Computed values

According to PET-OMat-S (machine-learned potential), Fe8Ir (space group I4/mmm, #139) has an atomic volume of 12.0 Å³ per atom. According to DFT-PBEsol, Ti2TaSi4Ge2 (space group C2, #5) has a formation energy from the elements of -0.58 eV per atom.